Simulation summary

Task: estimate the r²SCAN result for Hf2NiRu in P4/mmm.
Answer: N(E_F) 0.56 per eV per atom

Q: What does r²SCAN+rVV10 give for NiSe in R-3m?
A: The intraband plasma frequency is 4.66 eV, the √⟨v_F²⟩ is 4.46 ×10⁵ m/s, the resistivity–mean free path product (ρλ) is 10.6 ×10⁻¹⁶ Ω m², the lowest Drude plasma frequency is 2.78 eV, the max. plasma freq. is 5.36 eV and the resistivity–mean free path product along the best axis is 8.41 ×10⁻¹⁶ Ω m².

Task: estimate the r²SCAN+SOC result for Na10Be4Si4O17 in P-43m.
Answer: valence-band spin splitting Δ_v 0.00 meV and conduction-band spin splitting 0.00 meV

Task: estimate the r²SCAN result for Cu2PdSiS4 in I-42m.
Answer: S 3p-band center vs. E_F (occupied states) -4.31 eV

Task: estimate the r²SCAN+rVV10 result for C9H17NO2 in P-1.
Answer: nitrogen 2p occupation number per atom 4.0 and VBM-referenced center of mass of the occupied N 2p partial DOS -6.89 eV

Task: estimate the r²SCAN result for La4CuSn8 in Pmm2.
Answer: average Bader volume of La 24.4 Å3, average Bader volume of Cu 17.1 Å3 and average Bader volume of Sn 31.9 Å3

Q: What does r²SCAN give for Y2MnAl3 in P6_3/mmc?
A: The width of the energy range where the principal components of Re ε differ in sign is 0.00 eV and the interband ε_2 averaged over 800–2500 nm is 34.

Task: estimate the HSE result for ZrSnF6 in P2/c.
Answer: calculated lowest direct bandgap 5.03 eV, calculated band gap including spin-orbit coupling 4.99 eV and calculated direct gap E_g,dir with spin-orbit coupling included 4.99 eV